Calculated properties

HfO₆SnSr₂ [I4/m], (100) surface plane, 8.7 Å thick layer by DFT (PBE) => E_vac − E_VBM 5.9 eV
orthorhombic BaCl2 [Pnma], (010) surface, 7.0 Å film by DFT (PBEsol) => E_vac − E_VBM 7.1 eV
fluorite CdF₂ [Fm3̄m], (111) surface plane, 9.5 Å thick layer by DFT (PBEsol) => E_vac − E_VBM 8.3 eV; vs observed: CdF2 (Fm-3m): ionisation energy 11.7 eV (photoemission threshold, UPS)
Cd2SeTe [P3m1], (11-20) surface, 11.1 Å film by DFT (PBEsol) => E_vac − E_VBM 5.5 eV